PBEsol predicts that Re on Au's site at the 1/2⟨110⟩ 60° dislocation in Au (Fm-3m) (Burgers vector 1/2⟨110⟩, line along ⟨110⟩, glide plane (111), one defect per 8.7 Å of line) has a shortest interatomic distance to Re at the core of 2.73 Å, a net charge of Re at the dislocation core from Löwdin population analysis of -0.25 e, a distance of the lowest-energy site from the dislocation core centre of 5.8 Å and an excess Voronoi volume of the lowest-energy site, evaluated in the undecorated dislocation core of -1.2 %.

PBEsol predicts that Re solute substituting for W at the screw dislocation with Burgers vector 1/2⟨111⟩ in W (Im$\bar{3}$m) (b = 1/2⟨111⟩, line direction ⟨111⟩, defect spacing of 8.2 Å along the line) has a shortest interatomic distance to Re at the core of 2.65 Å, a net charge of Re at the dislocation core from Löwdin population analysis of 0.19 e, a distance of the lowest-energy site from the dislocation core centre of 1.5 Å and an excess Voronoi volume of the lowest-energy site, evaluated in the undecorated dislocation core of 3.4 %.

PBEsol gives Re solute substituting for Nb at the screw dislocation with Burgers vector 1/2⟨111⟩ in Nb (Im$\bar{3}$m) (b = 1/2⟨111⟩, line direction ⟨111⟩, defect spacing of 8.5 Å along the line) a Re nearest-neighbour distance in bulk of 2.78 Å and a Löwdin atomic charge on Re (bulk) of 0.16 e.

PBEsol predicts that rhenium replacing molybdenum at the 71-degree mixed (1/2)⟨111⟩ dislocation in Mo (Im$\bar{3}$m) (b = 1/2⟨111⟩, line direction ⟨111⟩, slip plane (110), defect spacing of 8.1 Å along the line) has a shortest interatomic distance to Re at the core of 2.45 Å, a net charge of Re at the dislocation core from Löwdin population analysis of 0.15 e, a distance of the lowest-energy site from the dislocation core centre of 1.2 Å and an excess Voronoi volume of the lowest-energy site, evaluated in the undecorated dislocation core of -3.4 %.